Calculated properties

Formula; Functional; Remark; Result
Ir₄Si₅(001) [P2₁/m] grown on Cu(100) [Fm3̄m], lattice match 3; r2SCAN+rVV10; -; "interfacial work of separation 3.07 J m-2; minimum interfacial distance 2.16 Å; contact potential difference Φ(Ir₄Si₅) − Φ(Cu) -0.267 eV"
BaCl₂(101) [Pnma] grown on HfZrO₄(110) [P1̄] [baddeleyite (110)]; r2SCAN+rVV10; -; "interfacial work of separation 0.945 J m-2; minimum interfacial distance 2.49 Å; interfacial dipole 0.644 eV"
Si₃N₄(0001) [P6₃/m] grown on YOF(0001) [R3̄m]; r2SCAN+rVV10; -; "interfacial work of separation 1.90 J m-2; minimum interfacial distance 1.67 Å; interfacial dipole 1.92 eV"
Sb(0001) on YF3(111) (β-YF3 structure); r2SCAN+rVV10; this method failed a lab check: a work of adhesion's change between two substrates; "interfacial work of separation 0.270 J m-2; W_adh (upper limit 2 × metal surface energy) 0.273 J m-2; equilibrium contact angle 95.2 °"